Crystal	Symmetry	System	Theory	Remark	Result	lab value
TiHfV2N4	P3m1	-	optB88-vdW	-	mean atomic volume 11.5 Å3/atom	-
ordered Ag2Si0.5Ge0.5Te3	Cm, No. 8	-	DFT (r2SCAN)	-	mean first-shell distance at the Te site 2.683 Å	-
Ag2CdS2SiTe2	Fmm2, No. 42	-	HISS+SOC	-	mean atomic volume 26.6 Å3/atom	-
Li2Na2O4Ti	C2/m, No. 12	-	DFT (LDA)	-	mean atomic volume 10.5 Å3/atom	-
InNY2	R-3m, No. 166	-	hybrid DFT (HSE06)	doubtful: it includes the strain energy of another functional's geometry	formation enthalpy -1.15 eV per atom	-
Br2CaCs2I2	I4/mmm, No. 139	-	DFT-PBEsol	-	formation enthalpy -1.95 eV per atom	-
SrGeBr6	Fm-3m	-	r²SCAN+rVV10+SOC	-	theoretical direct band gap 0.583 eV	-
CuRhTi	C2/c, No. 15	-	PET-OMat-S (machine-learned potential)	without LO-TO splitting	top zone-centre optical mode 271 cm^-1	-
TiMoSiGe	Pmm2	-	OFR2	-	electronic DOS in a window of about ±0.2 eV centered on the Fermi energy 0.506 states/eV per atom	-
As2In3N	Cmc2_1, No. 36	-	DFT-PBEsol	-	formation enthalpy -0.07 eV per atom	-
IrRbS2	R-3m, No. 166	-	LC-ωPBE	-	mean atomic volume 20.3 Å3/atom	-
CsPbBr3 (cesium lead bromide)	R-3c, No. 167	-	hybrid DFT (HSE06)	-	unit-cell edge length a 8.449 Å; cell length c 20.16 Å; mass density 4.636 g/cm^3; mean nearest-neighbor separation 3.146 Å	CsPbBr3 (orthorhombic, Pnma): density 4.86 g/cm³
CaCrF6In	P312, No. 149	at the lattice parameters of CaInVF6	DFT (r2SCAN)	without LO-TO splitting	top zone-centre optical mode 504 cm^-1	-
Mg6S5Te	P31m, No. 157	-	PET-OMat-S (machine-learned potential)	-	direction-averaged lattice contribution to the thermal conductivity at 300 K 9.036 W/(m·K); in-plane (⊥ c) lattice thermal conductivity at 300 K 8.673 W/(m·K); c-axis lattice thermal conductivity at 300 K 9.762 W/(m·K); Tr(κL)/3 at 300 K with zero isotopic mass variance 9.399 W/(m·K)	-
Mg2CdZnSe4	Cm	-	DFT (r2SCAN)	-	mean Se-site bond distance (CN = 4) 2.567 Å	-
PRu2Zn	P4/mmm, No. 123	-	rev-vdW-DF2	-	min. optical phonon freq. at Γ (imag. as negative) 73.91 cm^-1	-